With DFT-PBEsol, we obtain for wurtzite GaN with Mg on 33.3% of the cation sites and Nb on 16.7% of the cation sites (stress-free, one quasi-random Ga24Mg16Nb8N48 cell, single domain) (remark: not checked against measurements) a piezoelectric constant e33 of 1.78 C/m², a piezoelectric constant e31 of -0.43 C/m², a piezoelectric constant e15 of -0.20 C/m² and a piezoelectric constant e31,f of a clamped film of -1.34 C/m².
With r2SCAN+rVV10, we obtain for vacancy-compensated Ba-doped Pca2₁ ZrO$_2$, Ba on 3.12% of cation sites and vacancies on 1.56% of O sites (Zr$_{31}$BaO$_{63}$ SQS (one configuration), (001) film, in-plane strain -3% biaxial, single domain, long axis labelled 1, polarization axis labelled 3 with its sense taken from the fluorite parent) (remark: not checked against measurements; functionals disagree widely) a piezoelectric constant e33 of -0.70 C/m².
With DFT-HSE06, we obtain for Pca2_1 ZrO$_2$:V with 12.5% V and 3.12% charge-compensating vacancies, both on the cation sublattice (fully relaxed (zero stress), one Zr$_{27}$V$_4$O$_{64}$ SQS realization, single ferroelectric domain, Voigt axes 1 ∥ long lattice vector and 3 ∥ P counted from fluorite) (remark: not checked against measurements; the polar phase is strongly distorted) a piezoelectric constant e33 of -2.15 C/m², a piezoelectric constant e31 of -1.83 C/m², a piezoelectric constant e32 of -3.32 C/m², a piezoelectric constant e15 of -0.32 C/m² and a piezoelectric constant e24 of 0.85 C/m².
Calculations on hexagonal wurtzite Al$_{0.67}$Sc$_{0.33}$N with a cation-site Mg fraction of 8.33% and an anion-site O fraction of 8.33% (zero external stress, random alloy modelled by one Al$_{28}$Sc$_{16}$Mg$_4$N$_{44}$O$_4$ SQS, no domain walls) with DFT (LDA) (remark: not checked against measurements) yield a piezoelectric constant e33 of 3.27 C/m², a piezoelectric constant e31 of -0.91 C/m², a piezoelectric constant e15 of -0.24 C/m² and a piezoelectric constant e31,f of a clamped film of -3.76 C/m².
With DFT-HSE06, we obtain for wurtzite AlN alloyed with Sr and Zr at 8.33% and 8.33% of the cation sites, respectively (zero external stress, random alloy modelled by one Al$_{40}$Sr$_4$Zr$_4$N$_{48}$ SQS, no domain walls) (remark: not checked against measurements) a piezoelectric constant e33 of 1.49 C/m², a piezoelectric constant e31 of -0.58 C/m², a piezoelectric constant e15 of -0.38 C/m² and a piezoelectric constant e31,f of a clamped film of -1.15 C/m².
With DFT-PBEsol, we obtain for wurtzite AlN alloyed with Zn and Ta at 25% and 12.5% of the cation sites, respectively (zero external stress, random alloy modelled by one Al$_{30}$Zn$_{12}$Ta$_6$N$_{48}$ SQS, no domain walls) (remark: not checked against measurements) a piezoelectric constant e33 of 1.83 C/m², a piezoelectric constant e31 of -0.51 C/m², a piezoelectric constant e15 of -0.27 C/m² and a piezoelectric constant e31,f of a clamped film of -1.29 C/m².
Calculations on wurtzite Ga0.75Sc0.25N with In on 2.08% of the cation sites (stress-free, one quasi-random Ga35Sc12InN48 cell, single domain) with r2SCAN+rVV10 (remark: not checked against measurements) yield a piezoelectric constant e33 of 1.51 C/m², a piezoelectric constant e31 of -0.53 C/m², a piezoelectric constant e15 of -0.28 C/m² and a piezoelectric constant e31,f of a clamped film of -1.20 C/m².
Calculations on polar orthorhombic (Pca21) ZrO$_2$ with La on 6.25% of the cation sites and Nb on 6.25% of the cation sites (fully relaxed (zero stress), one Zr$_{28}$La$_2$Nb$_2$O$_{64}$ SQS realization, single ferroelectric domain, Voigt axes 1 ∥ long lattice vector and 3 ∥ P counted from fluorite) with DFT (LDA) (remark: not checked against measurements) yield a piezoelectric constant e33 of -2.06 C/m², a piezoelectric constant e31 of -1.43 C/m², a piezoelectric constant e32 of -1.70 C/m², a piezoelectric constant e15 of -0.19 C/m² and a piezoelectric constant e24 of 0.85 C/m².
With DFT (LDA), we obtain for vacancy-compensated Er-doped Pca2₁ ZrO$_2$, Er on 12.5% of cation sites and vacancies on 3.12% of O sites (fully relaxed (zero stress), one Zr$_{28}$Er$_4$O$_{62}$ SQS realization, single ferroelectric domain, Voigt axes 1 ∥ long lattice vector and 3 ∥ P counted from fluorite) (remark: not checked against measurements; a more distorted form of the stress-free polar phase is lower) a piezoelectric constant e33 of -1.11 C/m², a piezoelectric constant e31 of 0.65 C/m², a piezoelectric constant e32 of -1.20 C/m², a piezoelectric constant e15 of 0.14 C/m² and a piezoelectric constant e24 of 0.88 C/m².
Calculations on Pca2₁ Hf$_{0.5}$Zr$_{0.5}$O$_2$:N (3.12% anion-site substitution, 1.56% of O sites vacant for charge compensation) (fully relaxed (zero stress), one Hf$_{16}$Zr$_{16}$O$_{61}$N$_2$ SQS realization, single ferroelectric domain, Voigt axes 1 ∥ long lattice vector and 3 ∥ P counted from fluorite) with DFT-r2SCAN (remark: not checked against measurements) yield a piezoelectric constant e33 of -1.02 C/m², a piezoelectric constant e31 of -1.55 C/m², a piezoelectric constant e32 of -1.44 C/m², a piezoelectric constant e15 of -0.23 C/m² and a piezoelectric constant e24 of 0.65 C/m².
With DFT-HSE06, we obtain for vacancy-compensated Yb-doped Pca2₁ Hf$_{0.5}$Zr$_{0.5}$O$_2$, Yb on 6.25% of cation sites and vacancies on 1.56% of O sites (fully relaxed (zero stress), one Hf$_{15}$Zr$_{15}$Yb$_2$O$_{63}$ SQS realization, single ferroelectric domain, Voigt axes 1 ∥ long lattice vector and 3 ∥ P counted from fluorite) (remark: not checked against measurements) a piezoelectric constant e33 of -1.16 C/m², a piezoelectric constant e31 of -1.56 C/m², a piezoelectric constant e32 of -1.44 C/m², a piezoelectric constant e15 of -0.25 C/m² and a piezoelectric constant e24 of 0.57 C/m².
With DFT-r2SCAN, we obtain for Al$_{0.75}$Sc$_{0.25}$N (wurtzite), Y content 8.33% of cation sites ((0001) film, -2% epitaxial strain, one Al$_{32}$Sc$_{12}$Y$_4$N$_{48}$ SQS supercell, single-domain state) (remark: not checked against measurements) a piezoelectric constant e33 of 1.79 C/m², a piezoelectric constant e31 of -0.76 C/m², a piezoelectric constant e15 of -0.45 C/m² and a piezoelectric constant e31,f of a clamped film of -1.64 C/m².
Calculations on vacancy-compensated Y-doped Pca2₁ Hf$_{0.5}$Zr$_{0.5}$O$_2$, Y on 6.25% of cation sites and vacancies on 1.56% of O sites (Hf$_{15}$Zr$_{15}$Y$_2$O$_{63}$ SQS (one configuration), (001) film, in-plane strain -3% biaxial, single domain, long axis labelled 1, polarization axis labelled 3 with its sense taken from the fluorite parent) with DFT-r2SCAN (remark: not checked against measurements; functionals disagree widely) yield a piezoelectric constant e33 of -0.38 C/m².
With r2SCAN+rVV10, we obtain for AlN (wurtzite), B content 16.7% of cation sites ((0001) film, -1% epitaxial strain, one Al$_{40}$B$_8$N$_{48}$ SQS supercell, single-domain state) (remark: not checked against measurements; functionals disagree widely) a piezoelectric constant e33 of 0.75 C/m².
Calculations on wurtzite AlN alloyed with Zn and Hf at 8.33% and 8.33% of the cation sites, respectively (zero external stress, random alloy modelled by one Al$_{40}$Zn$_4$Hf$_4$N$_{48}$ SQS, no domain walls) with DFT-PBEsol (remark: not checked against measurements) yield a piezoelectric constant e33 of 1.85 C/m², a piezoelectric constant e31 of -0.70 C/m², a piezoelectric constant e15 of -0.33 C/m² and a piezoelectric constant e31,f of a clamped film of -1.42 C/m².
With DFT (LDA), we obtain for ZnO (wurtzite), Ca content 25% of cation sites ((0001) film, -3% epitaxial strain, one Zn$_{36}$Ca$_{12}$O$_{48}$ SQS supercell, single-domain state) (remark: not checked against measurements) a piezoelectric constant e33 of 1.20 C/m², a piezoelectric constant e31 of -0.72 C/m², a piezoelectric constant e15 of -0.64 C/m² and a piezoelectric constant e31,f of a clamped film of -1.38 C/m².
Calculations on wurtzite GaN with Sc on 25% of the cation sites, with the dopants filling adjacent basal planes in turn (stress-free, Ga36Sc12N48 cell, single domain) with DFT-r2SCAN (remark: not checked against measurements) yield a piezoelectric constant e33 of 0.75 C/m², a piezoelectric constant e31 of -0.31 C/m², a piezoelectric constant e15 of -0.39 C/m² and a piezoelectric constant e31,f of a clamped film of -0.56 C/m².
Calculations on polar orthorhombic (Pca21) HfO2 with Mg on 3.12% of the cation sites and compensating vacancies on 1.56% of the O sites ((001) film at -3% biaxial strain, one quasi-random Hf31MgO63 cell, single domain, axis 1 the long one and 3 along the polarization as counted from fluorite) with DFT-PBEsol (remark: not checked against measurements) yield a piezoelectric constant e33 of -0.24 C/m², a piezoelectric constant e31 of -0.43 C/m², a piezoelectric constant e32 of -1.51 C/m², a piezoelectric constant e15 of 0.06 C/m² and a piezoelectric constant e24 of 0.88 C/m².
With DFT-HSE06, we obtain for wurtzite-type AlN with indium on 16.7% of the cation sites, filling adjoining basal planes sequentially (unstrained single-domain Al$_{40}$In$_8$N$_{48}$ supercell) (remark: not checked against measurements) a piezoelectric constant e33 of 1.31 C/m², a piezoelectric constant e31 of -0.56 C/m², a piezoelectric constant e15 of -0.38 C/m² and a piezoelectric constant e31,f of a clamped film of -0.94 C/m².
With DFT-HSE06, we obtain for vacancy-compensated Gd-doped Pca2₁ ZrO$_2$, Gd on 12.5% of cation sites and vacancies on 3.12% of O sites (fully relaxed (zero stress), one Zr$_{28}$Gd$_4$O$_{62}$ SQS realization, single ferroelectric domain, Voigt axes 1 ∥ long lattice vector and 3 ∥ P counted from fluorite) (remark: not checked against measurements; a more distorted form of the stress-free polar phase is lower) a piezoelectric constant e33 of -0.80 C/m², a piezoelectric constant e31 of -0.72 C/m², a piezoelectric constant e32 of -1.05 C/m², a piezoelectric constant e15 of -0.05 C/m² and a piezoelectric constant e24 of 0.73 C/m².
Calculations on vacancy-compensated Y-doped Pca2₁ ZrO$_2$, Y on 6.25% of cation sites and vacancies on 1.56% of O sites (Zr$_{30}$Y$_2$O$_{63}$ SQS (one configuration), (111) film, in-plane strain +1% biaxial, single domain, long axis labelled 1, polarization axis labelled 3 with its sense taken from the fluorite parent) with r2SCAN+rVV10 (remark: not checked against measurements) yield a piezoelectric constant e33 of -1.33 C/m², a piezoelectric constant e31 of -1.54 C/m², a piezoelectric constant e32 of -1.81 C/m², a piezoelectric constant e15 of -0.22 C/m² and a piezoelectric constant e24 of 0.73 C/m².
Calculations on wurtzite AlN alloyed with Mg and Ge at 25% and 25% of the cation sites, respectively (zero external stress, random alloy modelled by one Al$_{24}$Mg$_{12}$Ge$_{12}$N$_{48}$ SQS, no domain walls) with DFT-HSE06 (remark: not checked against measurements) yield a piezoelectric constant e33 of 1.28 C/m², a piezoelectric constant e31 of -0.52 C/m², a piezoelectric constant e15 of -0.32 C/m² and a piezoelectric constant e31,f of a clamped film of -0.91 C/m².
Calculations on wz-Al$_{0.67}$Sc$_{0.33}$N with Si and compensating vacancies on 6.25% and 2.08% of the cation lattice sites, respectively (zero external stress, random alloy modelled by one Al$_{28}$Sc$_{16}$Si$_3$N$_{48}$ SQS, no domain walls) with DFT-HSE06 (remark: not checked against measurements) yield a piezoelectric constant e33 of 2.38 C/m², a piezoelectric constant e31 of -0.62 C/m², a piezoelectric constant e15 of -0.30 C/m² and a piezoelectric constant e31,f of a clamped film of -2.07 C/m².
Calculations on wurtzite AlN alloyed with Zn and Hf at 8.33% and 8.33% of the cation sites, respectively ((0001) film, -2% epitaxial strain, one Al$_{40}$Zn$_4$Hf$_4$N$_{48}$ SQS supercell, single-domain state) with r2SCAN+rVV10 (remark: not checked against measurements) yield a piezoelectric constant e33 of 1.40 C/m², a piezoelectric constant e31 of -0.78 C/m², a piezoelectric constant e15 of -0.46 C/m² and a piezoelectric constant e31,f of a clamped film of -1.23 C/m².
Calculations on wurtzite AlN alloyed with Be and Sn at 4.17% and 4.17% of the cation sites, respectively (zero external stress, random alloy modelled by one Al$_{44}$Be$_2$Sn$_2$N$_{48}$ SQS, no domain walls) with DFT-HSE06 (remark: not checked against measurements) yield a piezoelectric constant e33 of 1.52 C/m², a piezoelectric constant e31 of -0.59 C/m², a piezoelectric constant e15 of -0.31 C/m² and a piezoelectric constant e31,f of a clamped film of -1.03 C/m².
Calculations on wurtzite Ga0.75Sc0.25N with Gd on 2.08% of the cation sites (stress-free, one quasi-random Ga35Sc12GdN48 cell, single domain) with DFT-r2SCAN (remark: not checked against measurements) yield a piezoelectric constant e33 of 1.49 C/m², a piezoelectric constant e31 of -0.49 C/m², a piezoelectric constant e15 of -0.27 C/m² and a piezoelectric constant e31,f of a clamped film of -1.16 C/m².
With DFT-r2SCAN, we obtain for wz-AlN with Zr and compensating vacancies on 6.25% and 2.08% of the cation lattice sites, respectively ((0001) film, 0% epitaxial strain, one Al$_{44}$Zr$_3$N$_{48}$ SQS supercell, single-domain state) (remark: not checked against measurements) a piezoelectric constant e33 of 2.06 C/m², a piezoelectric constant e31 of -0.60 C/m², a piezoelectric constant e15 of -0.27 C/m² and a piezoelectric constant e31,f of a clamped film of -1.30 C/m².
With DFT-HSE06, we obtain for vacancy-compensated B-doped Pca2₁ ZrO$_2$, B on 6.25% of cation sites and vacancies on 1.56% of O sites (fully relaxed (zero stress), one Zr$_{30}$B$_2$O$_{63}$ SQS realization, single ferroelectric domain, Voigt axes 1 ∥ long lattice vector and 3 ∥ P counted from fluorite) (remark: not checked against measurements) a piezoelectric constant e33 of -0.49 C/m², a piezoelectric constant e31 of -1.33 C/m², a piezoelectric constant e32 of -1.28 C/m², a piezoelectric constant e15 of -0.24 C/m² and a piezoelectric constant e24 of 0.57 C/m².
With DFT (LDA), we obtain for wurtzite AlN alloyed with Ca and Hf at 12.5% and 12.5% of the cation sites, respectively (zero external stress, random alloy modelled by one Al$_{36}$Ca$_6$Hf$_6$N$_{48}$ SQS, no domain walls) (remark: not checked against measurements) a piezoelectric constant e33 of 2.17 C/m², a piezoelectric constant e31 of -0.72 C/m², a piezoelectric constant e15 of -0.32 C/m² and a piezoelectric constant e31,f of a clamped film of -1.89 C/m².
With DFT (LDA), we obtain for wz-ZnO with Ge and compensating vacancies on 4.17% and 4.17% of the cation lattice sites, respectively (zero external stress, random alloy modelled by one Zn$_{44}$Ge$_2$O$_{48}$ SQS, no domain walls) (remark: not checked against measurements) a piezoelectric constant e33 of 1.29 C/m², a piezoelectric constant e31 of -0.69 C/m², a piezoelectric constant e15 of -0.49 C/m² and a piezoelectric constant e31,f of a clamped film of -1.33 C/m².
With DFT (LDA), we obtain for wz-Al$_{0.75}$Sc$_{0.25}$N with Ge and compensating vacancies on 6.25% and 2.08% of the cation lattice sites, respectively (zero external stress, random alloy modelled by one Al$_{32}$Sc$_{12}$Ge$_3$N$_{48}$ SQS, no domain walls) (remark: not checked against measurements) a piezoelectric constant e33 of 2.38 C/m², a piezoelectric constant e31 of -0.62 C/m², a piezoelectric constant e15 of -0.32 C/m² and a piezoelectric constant e31,f of a clamped film of -1.91 C/m².
Calculations on GaN (wurtzite), La content 8.33% of cation sites ((0001) film, +2% epitaxial strain, one Ga$_{44}$La$_4$N$_{48}$ SQS supercell, single-domain state) with r2SCAN+rVV10 (remark: not checked against measurements) yield a piezoelectric constant e33 of 1.16 C/m², a piezoelectric constant e31 of -0.29 C/m², a piezoelectric constant e15 of -0.25 C/m² and a piezoelectric constant e31,f of a clamped film of -0.65 C/m².